Computed values

formula	space group	experiment	theory	remark	ΔE_f [eV atom⁻¹]
C54 titanium digermanide	No. 70	-	PBE	-	-0.40
C49 TiSi2	Cmcm	TiSi2 (Fddd): formation enthalpy -42.9 kcal/mol (298 K)	PBE	doubtful: it includes the strain energy of another functional's geometry	-0.56
rhombohedral SnPbSe2Te	No. 160	-	r2SCAN+rVV10	-	-0.38
Mg3SnPb2S3Se3	Cm	-	PET-OMat-S (machine-learned potential)	-	-0.87
orthorhombic In2Au2CuAg3	No. 25	-	PET-OMat-S (machine-learned potential)	-	0.03
HfZr3Se2S6	C2	-	PET-OMAD-S (machine-learned potential)	-	-1.41
monoclinic Ni2PdPtSi4	No. 6	-	PET-OMat-S (machine-learned potential)	-	-0.53
In2Al3Sb5	Imm2	-	PET-MAD-S 1.6 (machine-learned potential)	-	-0.25